Calculated properties

[SCAN] B2NP (P-4m2, no. 115): enthalpy of mixing ΔH_mix from the F-43m end members BN and BP = 560.4 meV/atom
[revPBE] B4NP3 (P-43m, no. 215) (remark: doubtful: it includes the strain energy of another functional's geometry): enthalpy of mixing ΔH_mix from the F-43m end members BN and BP = 341.3 meV/atom
[PBEsol] B4N3P (P-43m, no. 215) (remark: doubtful: it includes the strain energy of another functional's geometry): enthalpy of mixing ΔH_mix from the F-43m end members BN and BP = 485.1 meV/atom